DFT results

corundum (Al₂O₃), Y–Mg complex (YAl–MgAl), charge +1, spin 1, about C1 symmetry, nucleus: Al with 6 O at 1.80 to 2.13 Å, 2.13 Å from the atom with the most spin by PBEsol on HSE06 geometries => e²qQ/h of ²⁷Al 6.23 MHz, Voronoi spin population of the atom -0.009 electrons
amorphous In-Zn oxide (In:Zn = 1:5), In atom (bonded to 5 O at 2.06 to 2.21 Å), defect-free, quenched sample 6 by HSE06 on r2SCAN geometries (remark: such values missed their lab check, which had only other elements; a learned potential made the glass; the sign means little, as η is near 1) => C_Q(¹¹⁵In) 183 MHz